First-principles data

Cu2CaO3 (Cmmm, no. 65)
functional: DFT (r2SCAN)
electron effective mass along [100]: 1.5 mₑ
me* along b: 1.8 mₑ
electron effective mass along the c axis: 22 mₑ

SbF3 (P4/nmm)
functional: r²SCAN+rVV10
electron effective mass in the ab plane: 0.88 mₑ
electron effective mass along the c axis: 8.8 mₑ

P4O6S (P21/c, no. 14)
functional: r²SCAN+rVV10
electron mass 3° off the ab-plane normal: 1.4 mₑ
effective mass mn* for electrons 3° away from the a axis: 1.9 mₑ
me* along b: 4.7 mₑ

CeScB2O6 (R-3, no. 148)
functional: r²SCAN+U
electron effective mass in the ab plane: 18 mₑ
electron effective mass along the c axis: 8.2 mₑ